Computed values

orthorhombic distrontium germanide, (001) surface; r²SCAN (remark: about 0.3 eV less on a face of like energy); depth of the conduction band minimum below the vacuum level in semilocal DFT 1.76 eV; VBM depth below vacuum (semi-local functional) 2.45 eV
Rh5Al2As in Pbam, (201) surface; r²SCAN; E_surf 1.89 J m-2
Sc2Ni3IrSi4 in P4mm; r²SCAN; volume per atom 14.2 Å^3/atom
Sc2Zr3C4 in C2/m; PBEsol; Wulff-shape surface energy Σγ_hkl A_hkl/ΣA_hkl 1.643 J m-2; percentage of total facet area from the dominant form in the equilibrium morphology 56 %; equilibrium morphology flatness 1.21; elongation of the equilibrium morphology 1.02; sphericity of the Wulff shape 0.84; ΔE_f (5 nm particle) -0.556 eV/atom
TbGaSn2O7 (terbium gallium tin oxide) in P21/c; r²SCAN+rVV10 (remark: 4f moments left out); total magnetic moment per atom 0.00 μB/atom
SnAs3 in R-3m; r²SCAN; volume per atom 24.4 Å^3/atom
C40 tantalum digermanide, compare: mixture; PBEsol against the same mixture relaxed again; PBEsol energy relative to the mixture of competing phases -91 meV per atom
CdC6H6O6N2·5H2O in C2/c, (001) surface; r²SCAN+rVV10; E_surf 1.61 J m-2